At the r2SCAN+rVV10 level, the reaction O-AlMe(OiPr)* + H2O → O-Al(OH)(OiPr)* + CH4 (co-reactant's ligand exchange; following O-H* + AlMe2(OiPr) → O-AlMe(OiPr)* + CH4; the grafted Al is bonded to two O of the surface) on amorphous InGaZnO4 with a surface OH concentration of 6.9 per nm² (1.16 nm² cell) (remark: one patch of a glass that a learned potential made) shows a R(H-C) in the transition-state geometry, new bond of 1.53 Å, a R(Al-O) in the transition-state geometry, new bond of 1.90 Å, a TS bond length of the O–H bond that is cleaved of 1.13 Å, a TS bond length of the Al–C bond that is cleaved of 2.19 Å and a lower bound on ν_imag at the transition state of 906 cm-1. According to r2SCAN ΔSCF on r2SCAN+rVV10 geometries, an I atom (bonded to Zr; one of 4 alike) of intact adsorbed ZrI4 on α-cristobalite SiO2(101) with 4.9 Q³ silanols/nm² (coverage 0.61 per nm²) (remark: not checked against measurements) has an I 3d5/2 binding energy shift relative to I bonded to Zr in gas-phase ZrI4 of -1.09 eV, an initial-state contribution to the I 3d5/2 core-level shift relative to I bonded to Zr in gas-phase ZrI4 of -0.48 eV and a final-state term of ΔBE(I 3d5/2) vs. gas-phase ZrI4 (reference I bonded to Zr) of -0.61 eV. According to transition-state theory on optB88-vdW//r2SCAN+rVV10, isopropoxodimethylaluminium adsorbed on a full inhibitor layer of aniline (bound by aniline → C6H6N* + ½ H2; 1.9 per nm²), less one molecule per cell, on bare Ru(0001) (1.57 nm² cell, gas at 10 Pa) (remark: not checked against measurements; with estimated vibrations) has a log10 of the fractional coverage of physisorbed or chemisorbed intact molecules in equilibrium with the gas at 250 °C, not counting reactions of 0.0. According to r2SCAN+rVV10//rev-vdW-DF2, the reaction SiH3OC(CH3)(CHC(CH3)(O))* → acac* + SiH3* on Mo(111) (acac: acetylacetonate) (remark: the same calculation in rev-vdW-DF2 missed its lab check; a lower, chelated state may have been missed; it probably has a faster way to split; only an estimate, as no saddle converged) has an energy barrier for the surface reaction from the adsorbed initial state of 0.07 eV. According to HSE, the Ti_{Hf}–H_{i} complex in monoclinic HfO2 in P2_1/c, No. 14 (in its lowest form at each charge) (remark: not checked against measurements) has a V_rel (q = 0) of -2.1 Å³. At the B2GP-PLYP-D3(BJ)//ωB97X-D3(BJ) level, the gas-phase dissociative electron attachment e⁻ + GaH2Cl → GaH2⁻ + Cl (remark: not checked against measurements) shows a thermochemical threshold at 0 K of 3.47 eV.